Simulation summary

We ran HSE06+D3(BJ) on bismuth selenide [P-3m1, #164] and found that its formation energy is -0.41 eV per atom. In experiments on Bi2Se3 (R-3m), the formation enthalpy is -139.95 kJ/mol, or -0.2901 eV/atom.
We ran PBEsol on Hg2Cu3 [C2/m, #12] and found that its formation energy is 0.12 eV per atom.